palladium selenate (PdSeO4) (C2/c), V_O, site 8f at 0.18 0.08 0.78 / r2SCAN with HSE06 band edges (remark: further charges may be stable) / no. of unpaired electrons for defect charge 0: 0.00 / no. of unpaired electrons for defect charge -1: 1
Tb2RuB6 (Pbam), (100) facet, B-terminated, with B (out of TbB) and B beneath / r²SCAN / E_vac − EF: 4.72 eV
DyPS4 (I4_1/acd), Cl_S, site 32g at 0.09 0.11 0.0 / r2SCAN with HSE06 band edges (remark: further charges may be stable) / PL FWHM (300 K, hole capture, initial charge -1): 0.49 eV
Zn4Se3S (P-43m), (110) facet, Zn2SeS-terminated, with Zn2Se2 beneath, from the bulk band edges / HSE06 / CBM depth below vacuum: 3.75 eV